First-principles data

Q: What does DFT (PBEsol) give for selenium diffusion along the Σ5 (210)[001] symmetric tilt grain boundary in fcc silver (remark: the same calculation in r2SCAN missed its lab check)?
A: The migration barrier of the pair of substitutional Se and a vacancy on Ag sites (along [001]) is 0.69 eV.